Simulation summary

crystal  space group  method  calculated E_gap [eV]
K2AgVCl6  C2/m  HSE  2.63
FeNiRhGa  F-43m  HSE  0.00